r²SCAN+rVV10 run on polar orthorhombic (Pca21) HfO2 with Bi on 12.5% of the cation sites and compensating vacancies on 3.12% of the O sites, stress-free, single Hf28Bi4O62 special quasirandom structure, collective polarization reversal through the Pbcm intermediate with oxygen crossing the cation planes finished: transition-state volume per cation = 33.38 Å³, theoretical band gap (at the transition state) = 2.86 eV
harmonic transition-state theory on RPBE//rev-vdW-DF2 run on loss of one H atom from adsorbed CHCHCCH to the Ru(10-11) surface, leaving CHCCHC* and H* finished: log10 k_fwd (s⁻¹) at 200 °C = 8.7, log10 k_fwd (s⁻¹) at 300 °C = 9.5, log10 k_fwd (s⁻¹) at 400 °C = 10.0, base-10 logarithm of the per-site reverse rate constant in s⁻¹ at 300 °C and unit coverages = 5.8
r²SCAN+rVV10 run on SiH2I2 adsorbed on dried amorphous SiO2, with strained, exposed Si and 1.4 free OH per nm², coverage 0.69 per nm², reacted: split into SiHI2 (on O) and H (on Si), 1 Si-H bond opened (remark: this method missed its lab check; one small patch, and a learned potential made the glass; the surface is metastable, as it has a lower form; other products may be lower) finished: reactive adsorption energy from the gas (negative if exothermic) = -2.99 eV
scalar-relativistic ωB97M-V run on an isolated pair of neutral Sr and Rh atoms, lowest electronic state found, head-on collision, by centre-of-mass energy (remark: not checked against measurements) finished: r_min at 1000 eV = 0.665 Å, r_min at 3000 eV = 0.4721 Å
r²SCAN ΔSCF on r²SCAN+rVV10 geometries run on Ir(111)-(2×2) with 0.25 ML of O in fcc sites, O atom (in O2; bonded to O, and to Ir of the surface) of reacted O3 (split into O2 (on Ir) and O (on Ir)), areal coverage of 0.98 per square nanometer (remark: not checked against measurements; other products may be lower) finished: core-level O 1s binding-energy shift (relative to O bonded to 2 O in gaseous O3, after adding the adsorbate-free surface's work function) = -10.97 eV, initial-state part of the O 1s shift (relative to O bonded to 2 O in gaseous O3, after adding the adsorbate-free surface's work function) = -5.59 eV, final-state (screening) part of the O 1s shift (relative to O bonded to 2 O in gaseous O3, after adding the adsorbate-free surface's work function) = -5.38 eV
r²SCAN run on Mg-Ti co-doped wurtzite AlN with 8.33% Mg and 8.33% Ti on the cation sites, (0001)-oriented film at -2% biaxial strain, single Al40Mg4Ti4N48 special quasirandom structure, monodomain (remark: not checked against measurements) finished: stress-form piezoelectric constant (e33) = 1.33 C/m2, stress-form piezoelectric constant (e31) = -0.69 C/m2, stress-form piezoelectric constant (e15) = -0.39 C/m2, piezoelectric stress constant e31,f of a clamped thin film = -1.11 C/m2
HISS run on V_O near the a-HfO2/a-In2O3 interface, 0.3 Å into the amorphous In2O3 from interface 2, total charge +1, reaction: H in the O vacancy → the vacancy + H on a nearby anion (remark: one path at one site in one model; not checked against measurements) finished: forward energy barrier = 1.79 eV
LAK on r²SCAN geometries run on amorphous multicomponent oxide with In, Ga and Zn cations in a mole ratio of 2:1:2, O atom (bonded to 3 In; 3.28 Å from the defect) at an O vacancy holding two H (charge +2; as one H on metal and a hydroxyl; the missing O was bonded to 2 In, 1 Ga and 1 Zn; nearest metals Zn at 1.9 Å, In at 2.2 Å, Ga at 2.4 Å, In at 2.6 Å and Zn at 3.2 Å) (remark: such values missed their lab check; a learned potential made the glass) finished: ¹⁷O NMR quadrupolar coupling parameter C_Q = 4.43 MHz
RPBE-D3//r²SCAN+rVV10 run on adsorbed TiCl4 on clean anatase-TiO2(101), molecular adsorption, coverage 0.86 nm⁻² (remark: not checked against measurements) finished: adsorption energy E_ads (negative = exothermic) = -0.84 eV
CCSD(T)//ωB97X-D3(BJ) run on the gas-phase dissociation tBuCl → CH3CClCH3 + CH3, parent molecule: tert-butyl chloride (remark: not checked against measurements) finished: BDE at 0 K = 3.72 eV
r²SCAN run on amorphous InGaZnO4, O atom (bonded to 2 In, 1 Ga and 1 Zn; 3.07 Å from the defect) at interstitial H (charge +1; as a hydroxyl; nearest metals In at 2.5 Å, Ga at 2.6 Å, Ga at 2.7 Å, Zn at 2.7 Å and In at 3.0 Å) (remark: such values missed their lab check; a learned potential made the glass; the sign means little, as η is near 1) finished: ¹⁷O NMR quadrupolar coupling parameter C_Q = -1.85 MHz, electric-field-gradient (EFG) asymmetry η = 0.99
LC-ωPBE-D3(BJ)/SMD//B3LYP-D4 run on aqueous cleavage of the Si-C bond of Si(OH)3-CH=CH2 (a cluster model of a low-k film, as made or after a plasma) by acid hydrolysis with H3O⁺, extra explicit H2O: 3, etchant: 1 mol/L, pathway: direct, no adduct (remark: this method missed its lab check; probably too high, as the hydronium must stay beside the bond) finished: free energy of the pre-reaction complex with respect to the isolated reactants at 25 °C = 29.4 kJ/mol, TS1 Gibbs energy minus the sum of the isolated reactant Gibbs energies (H transfer, T = 25 °C) = 142.9 kJ/mol, Gibbs energy of the uncleaved intermediate referenced to infinitely separated reactants at 25 °C = 95.9 kJ/mol, Gibbs energy of the second transition state relative to the separated reactants (Si-O forms and Si-C breaks, 25 °C) = 103.9 kJ/mol, ΔGPC relative to isolated reactants (T = 25 °C) = -51.6 kJ/mol
binary-encounter-Bethe (BEB) theory on Hartree-Fock orbitals with an ωB97M-V threshold run on gaseous AlMe3(PH3), name: trimethyl(phosphine)aluminium (remark: not checked against measurements) finished: total electron-impact ionization cross section at 10 eV = 0.294 Å², total electron-impact ionization cross section at 12 eV = 1.13 Å², total electron-impact ionization cross section at 15 eV = 2.94 Å², total electron-impact ionization cross section at 20 eV = 7.30 Å², total electron-impact ionization cross section at 30 eV = 12.9 Å², total electron-impact ionization cross section at 50 eV = 17.0 Å²
r²SCAN run on amorphous Ga2O3, Ga atom (bonded to 4 O; 2.75 Å from the defect) at an O vacancy holding two H (charge +2; as one H on metal and a hydroxyl; the missing O was bonded to 3 Ga; nearest metals Ga at 1.8 Å, Ga at 1.8 Å, Ga at 2.6 Å, Ga at 3.1 Å and Ga at 3.5 Å) (remark: such values missed their lab check; a learned potential made the glass) finished: gallium-71 quadrupolar coupling C_Q = -32.4 MHz, electric-field-gradient (EFG) asymmetry η = 0.74
HSE06-D3(BJ)//r²SCAN+rVV10 run on 4H-SiC(0001) with all other sites capped by H, reaction B(CH3)3(g) → B(CH3)2* + CH3* (dissociative adsorption) at two neighbouring top atoms (bare Si and bare Si), surface supercell of 0.98 nm² (remark: not checked against measurements; its electronic state is in doubt) finished: ΔE_ads before reaction (negative if bound) = -1.05 eV, reaction energy relative to the separated reactants = -2.91 eV
ωB97M-V//PBE0-D3(BJ) run on the gas-phase reaction TaCl4 → TaCl3 + Cl (remark: spin-contaminated; a ground state's spin is unsure) finished: 298 K enthalpy of reaction = 417.5 kJ/mol
PBEsol run on hydroxylated m-HfO2(-111) with 2.3 terminal and 2.3 bridging OH groups per nm², band of the skeletal bend at C bonded to C and three F (mixed with the skeletal bend at Hf bonded to seven O; skeletal bend at C bonded to C and two O; the 4th highest in wavenumber of 4 such; one mode per cell) at the reacting site after the step OH* + CF3COOH → O2CCF3* + H2O, simulation cell of 1.3 nm² (remark: not checked against measurements; the product may have lower forms) finished: infrared intensity I⊥ (per cell, field perpendicular to the surface plane) = 0.0 km/mol
r²SCAN-D4//ωB97X-D3(BJ) run on reaction SnF2(NH2)2(g) + e⁻ → SnF(NH2)2⁻(g) + F(g) (remark: not checked against measurements) finished: thermochemical onset at 0 K = 2.33 eV
HSE06 (relaxed in HSE06) run on interstitial O in amorphous In-Ga-Zn oxide (In:Ga:Zn = 2:1:3), at a site where it rests at charge 0 as a peroxide ion, with O bonded to In at 2.16 Å, In at 2.25 Å, In at 2.29 Å, and O bonded to Zn at 2.07 Å, Zn at 2.10 Å, Fermi level at the conduction band minimum, against ½O2 (remark: a learned potential made the glass; not checked against measurements, and a related check on crystals missed; one site in one model) finished: ΔEf (charge 0) = 1.01 eV
DD-PBE0 on r²SCAN+rVV10 geometries run on perovskite BaTiO3 with 2 Al substituting for Ti and 1 O vacancy per 8 formula units, most stable of the configurations tested, unstressed P4mm structure (remark: not checked against measurements) finished: theoretical band gap = 3.62 eV
scalar-relativistic ωB97M-V run on an isolated pair of neutral Ne and Ag atoms, lowest electronic state found, head-on collision, by centre-of-mass energy (remark: not checked against measurements) finished: r_min at 1 eV = 2.030 Å, r_min at 3 eV = 1.750 Å, r_min at 10 eV = 1.466 Å, r_min at 30 eV = 1.219 Å, r_min at 100 eV = 0.945 Å, r_min at 300 eV = 0.706 Å
HSE06 run on diamond cubic Si in Fd-3m, interstitial Pt, charge +1, spin 1/2, about C2h symmetry, nucleus: Si with 4 Si at 2.32 to 2.60 Å and 1 Pt at 2.41 Å, 2.6 Å from the atom with the most spin, mean of 4 alike (remark: probably depends on the cell's size; the isotropic part lacks core polarization) finished: ²⁹Si a_iso = 4.82 MHz, A_dip(²⁹Si) (A∥ = A_iso + 2A_dip) = -3.48 MHz
r²SCAN run on N on O's site in amorphous In-Ga-Zn oxide (In:Ga:Zn = 3:1:2), at an O site originally bonded to Zn at 1.93 Å, In at 2.17 Å, Zn at 2.22 Å, In at 2.26 Å, Fermi level at the conduction band minimum, against ½N2 and ½O2 (remark: a learned potential made the glass; not checked against measurements, and a related check on crystals missed; one site in one model) finished: ΔEf (charge +1) = 5.18 eV, ΔEf (charge -1) = 4.59 eV
B2GP-PLYP-D3(BJ)//ωB97X-D3(BJ) run on As(SH)2(g) dissociating to As(SH)(g) and SH(g) (remark: not checked against measurements) finished: BDE at 0 K = 2.51 eV